{"formula": "CoCl2", "case": "two-dimensional crystal, +0.5% in-plane uniaxial strain perpendicular to the shortest lattice vector", "xc": "PBE+U", "theoretical band gap Eg [eV]": 2.61}
{"formula": "trigonal Cd5HgTe6", "sg": "P3m1, trigonal", "xc": "r2SCAN", "average electron effective mass [m0]": 0.06}
{"formula": "AgMgHBr2", "sg": "P2/m", "xc": "PBEsol", "remark": "doubtful", "average electron effective mass [m0]": 0.41}
{"formula": "trigonal CrHf4NbN6", "sg": "P-3m1, trigonal", "xc": "PET-OMat-S (machine-learned potential)", "C44 [GPa]": 171.2, "Poisson's ratio (Voigt–Reuss–Hill average)": 0.279, "longitudinal acoustic velocity (polycrystalline average) [km/s]": 6.022, "polycrystalline transverse sound velocity [km/s]": 3.333, "Debye temperature derived from elastic moduli [K]": 496.5}
{"formula": "SiSn", "sg": "Cm", "xc": "PBEsol", "volume [Å3/atom]": 26.5}
{"formula": "MgZn3O4", "sg": "Pm", "case": "at 4 GPa", "xc": "PBE+D3(BJ)", "volume [Å3/atom]": 11.9}
{"formula": "monoclinic HfPtS4", "sg": "P2/m, monoclinic", "case": "under biaxial strain of -1.2% in the (100) plane", "xc": "optB88-vdW", "volume [Å3/atom]": 20.5}
{"formula": "rhombohedral InGa2AlO6", "sg": "R3, rhombohedral", "case": "R3 ordered phase, 100% dissimilar pairs", "xc": "PBE", "lattice parameter along the a axis [angstrom]": 5.132, "lattice parameter c [angstrom]": 13.82, "volumetric mass density [g/cm^3]": 5.961, "mean distance to the closest neighbouring atom [angstrom]": 1.956}